Simulation summary

formula; system; functional; remark; O-O bond length [Å]; highest harmonic wavenumber of the defect's atoms, with the host held [cm-1]; mean Bader charge of that O [e]
(O2)_i in a-InGaO (In:Ga = 3:1); charge -1, as a superoxide ion, with O bonded to In at 2.31 Å, and O bonded to In at 2.32 Å, In at 2.50 Å; r²SCAN; a learned potential made the glass; 1.330; 1142; -0.40
self-trapped holes (a peroxide at charge +2) in amorphous In-Ga oxide (In:Ga = 1:5); charge +2, as a peroxide ion, with O bonded to Ga at 1.92 Å, Ga at 2.08 Å, and O bonded to Ga at 1.99 Å, Ga at 2.16 Å, In at 2.40 Å; r²SCAN; a learned potential made the glass; 1.473; 890; -0.71
(O2)_i in a-GaZnO (Ga:Zn = 5:1); charge -1, as a superoxide ion, with O bonded to Ga at 2.13 Å, and O bonded to Ga at 2.04 Å, Ga at 2.18 Å; r²SCAN; a learned potential made the glass; 1.326; 1168; -0.41